{"compound": "α-cristobalite SiO2(101) slab bearing 4.9 single silanols (≡Si-OH) per square nanometer of surface", "system": "band of the antisymmetric C-H stretch of CH3 bonded to C (2 modes per cell) at the reacting site after the step O-SiMe3* + ZnEt2 → O-ZnEt* + SiMe3Et (earlier: SiMe3(NMe2) binds at O-H and loses NMe2 as HNMe2), in-plane cell area of 1.6 nm²", "method": "DFT (PBEsol)", "remark": "the product may have lower forms", "d_avg of the bonds involved in the stretching mode [Å]": 1.104}